First-principles data

Compound & Space group & System & Theory & Remark & Result \\
\hline
Ta2Ni3Zn & P63/mmc & - & GGA-PBEsol & - & formation energy from the elements -0.24 eV atom⁻¹ \\
SiGe2N4 (010) surface & P21/m & 4.5 Å thick film & SCAN & - & theoretical direct band gap 0.763 eV \\
MoAl5 & R-3c & Fe at the Al position (Fe_Al) (next to 9 Al and 3 Mo), 3.33% Fe doping & PBEsol+DMFT & - & largest persistent d-electron local moment in the paramagnet 1.936 Bohr magnetons; largest instantaneous d-electron local moment 2.318 Bohr magnetons \\
Pt7Ag5 & C2/m & neutral Ag-site vacancy (V_Ag) (site 3 of 3), 36-atom supercell & GGA-PBEsol & - & DOS within ~0.4 eV of E_F 0.703 states/eV per atom \\
YScN2 (001) surface & I41/amd & 7.0 Å thick film & TASK & - & theoretical direct band gap 1.187 eV \\
La2SnI2 & P-3m1 & nanosheet, 2 monolayers & HSEsol & - & electron affinity (EA) 4.24 eV \\
Hg2SiS4 & I-42m & (101) surface, 10.1 Å film & HSE & - & electron affinity (EA) 4.14 eV \\
La5Rh2In & Fmmm & Pd at the Rh position (Pd_Rh), substituted fraction x = 1/8 & GGA-PBEsol & - & DOS within ~0.4 eV of E_F 1.055 states/eV per atom \\
Ta2PdSe6 & C2/m & As at the Se position (As_Se) (site 3 of 3), substituted fraction x = 1/30 & r2SCAN+D3(BJ) & - & substitutional energy 1.43 eV \\
K2NaRhF6 & Fm-3m & Ru at the Rh position (Ru_Rh), substituted fraction x = 1/4 & MGGAC & - & total spin magnetic moment of the cell 1 Bohr magnetons; highest spin moment of any atom 0.815 Bohr magnetons \\
KNa2BiBr6 & R3 & Zn at the Na position (Zn_Na) (site 2 of 2), substituted fraction x = 1/6 & PBEsol+D3 & - & total spin magnetic moment of the cell 1 Bohr magnetons; highest spin moment of any atom 0.336 Bohr magnetons \\
TaVMo2S6Se2 & Pm & - & PBEsol+DMFT & - & largest persistent d-electron local moment in the paramagnet 0.812 Bohr magnetons; largest instantaneous d-electron local moment 1.924 Bohr magnetons; quasiparticle mass enhancement 1.599 \\
HfTiNb2Co2Si4 & Cm & - & HSE & - & average volume per atom 14.1 Å³/atom \\
Cs4RhO4 & C2/m & - & GGA-PBEsol & - & magnetic moment 0.33 μB per atom \\
TaCo3 & P63/mmc & Ni at the Co position (Ni_Co), substituted fraction x = 1/18 & SevenNet-0 (machine-learned potential) & - & substitutional energy -0.22 eV \\
Cu5Si (pentacopper silicide) & P-62m & (10-10) slab, 3.8 Å thick film & HSE & doubtful: it includes the strain energy of another functional's geometry & surface energy σ 1.40 J/m^2 \\